| Compound | Symmetry | System | Method | Remark | Result |
|---|---|---|---|---|---|
| B2 TiCo | - | Ag<sub>Ti</sub> center, with 25% silver | r²SCAN | doubtful | unit-cell parameter a 2.985 Å; average of the 8 shortest interatomic distances from the doping site 2.585 Å; relative variation of the volume per atom -0.357 % |
| trigonal Ga<sub>3</sub>As<sub>2</sub>Sb | P31m | - | r²SCAN | - | unit-cell parameter a 7.108 Å; lattice constant c 6.772 Å; density ρ 5.389 g/cc; average distance from each atom to its closest neighbor 2.483 Å; minimum nearest-neighbour distance 2.424 Å |
| tetragonal LaRhAl<sub>4</sub>Si<sub>2</sub> | P4/mmm | - | r²SCAN | - | unit-cell parameter a 4.246 Å; lattice constant c 8.052 Å |
| tetragonal Ag<sub>2</sub>CuSnS<sub>4</sub> | I-4 | As<sub>S</sub> center, with 25% arsenic | r²SCAN | - | unit-cell parameter a 5.670 Å; lattice constant c 11.30 Å; average of the 4 shortest interatomic distances from the doping site 2.507 Å; relative variation of the volume per atom 2.222 % |
| orthorhombic Sr<sub>3</sub>Ti<sub>2</sub>RuO<sub>9</sub> | Cmmm | - | r²SCAN | - | unit-cell parameter a 5.531 Å; unit-cell parameter b 16.60 Å; lattice constant c 3.918 Å |
| rhombohedral In<sub>3</sub>GaP<sub>2</sub>As<sub>2</sub> | R3m | Sb<sub>P</sub> center (site 1 of 4), substituted fraction x = 1/12 | r²SCAN | - | unit-cell parameter a 4.188 Å; lattice constant c 82.31 Å; average of the 4 shortest interatomic distances from the doping site 2.757 Å; relative variation of the volume per atom 1.387 % |
| Ti5In2N3 | R-3m | - | r²SCAN | - | unit-cell parameter a 3.060 Å; lattice constant c 49.30 Å |
| CrCo5Al4 | P4/mmm | - | PBEsol | - | unit-cell parameter a 2.819 Å; lattice constant c 14.16 Å; density ρ 6.710 g/cc; average distance from each atom to its closest neighbor 2.437 Å; minimum nearest-neighbour distance 2.413 Å |
| WMoGe<sub>4</sub> | - | thin (110)-oriented layer, ca. 9 Å thick | PBEsol | - | unit-cell parameter a 4.667 Å; unit-cell parameter b 8.194 Å; average distance from each atom to its closest neighbor 2.583 Å; thickness between the outermost atoms 7.231 Å |
| rhombohedral LaFBrI | R3m | S<sub>I</sub> center, substituted fraction x = 1/7 | r2SCAN+D3(BJ) | - | unit-cell parameter a 4.253 Å; lattice constant c 22.28 Å; average of the 6 shortest interatomic distances from the doping site 2.981 Å; relative variation of the volume per atom -0.468 % |
| tetragonal SmAuBi<sub>2</sub> | P4/nmm | - | PBEsol | - | unit-cell parameter a 4.646 Å; lattice constant c 9.661 Å; density ρ 12.19 g/cc; average distance from each atom to its closest neighbor 3.107 Å; minimum nearest-neighbour distance 2.958 Å |
| orthorhombic NbRhSi | Pnma | Pt<sub>Rh</sub> center, substituted fraction x = 1/8 | r²SCAN | - | unit-cell parameter a 6.420 Å; unit-cell parameter b 3.750 Å; lattice constant c 7.322 Å; average of the 4 shortest interatomic distances from the doping site 2.448 Å; relative variation of the volume per atom 0.398 % |
| WAl12 | Im-3 | Ti substituting for Al, 4.17% Ti | r²SCAN | - | unit-cell parameter a 7.548 Å; average of the 11 shortest interatomic distances from the doping site 2.813 Å; relative variation of the volume per atom 0.369 % |
| tetragonal KNa<sub>2</sub>AsO<sub>4</sub> | I-42m | - | r²SCAN | - | unit-cell parameter a 5.728 Å; lattice constant c 7.252 Å; density ρ 3.126 g/cc; average distance from each atom to its closest neighbor 1.988 Å; average nearest-neighbor distance around Na (CN = 4) 2.281 Å |
| tetragonal Mn<sub>2</sub>Fe<sub>4</sub>Ga<sub>2</sub>C | P4/mmm | Pb<sub>Ga</sub> center, with 25% lead | r²SCAN | - | unit-cell parameter a 4.036 Å; lattice constant c 6.968 Å; average of the 12 shortest interatomic distances from the doping site 2.807 Å; relative variation of the volume per atom 4.635 % |
| tetragonal RuPt | P4/nmm | Ni<sub>Pt</sub> center, substituted fraction x = 1/16 | r²SCAN | - | unit-cell parameter a 2.704 Å; lattice constant c 7.803 Å; average of the 12 shortest interatomic distances from the doping site 2.735 Å; relative variation of the volume per atom -0.874 % |